DFT results

polar orthorhombic (Pca21) ZrO2 with Al on 6.25% of the cation sites, Y on 6.25% of the cation sites and compensating vacancies on 3.12% of the O sites, stress-free, one quasi-random Zr28Al2Y2O62 cell, single domain, axis 1 the long one and 3 along the polarization as counted from fluorite by HSE06 (remark: not checked against measurements; a more distorted form of the stress-free polar phase is lower) -> piezoelectric tensor component d33 -3.1 pm/V, piezoelectric tensor component d31 -5.8 pm/V, piezoelectric tensor component d32 -1.6 pm/V, piezoelectric tensor component d15 -6.6 pm/V, piezoelectric tensor component d24 9.2 pm/V, effective thin-film piezoelectric constant d33,f, clamped in plane, along c -4.91 pm/V
gaseous GeCl(NEtMe), name: chloro(ethylmethylamido)germanium by ωB97M-V//ωB97X-D3(BJ) (remark: not checked against measurements) -> adiabatic ionisation potential (AIP) 8.25 eV